Computed values

Formula, System, Theory, Substitutional energy [eV]
2H-SiC, "N_{C} defect, 1 out of 18", PET-OMat-S (machine-learned potential), -1.10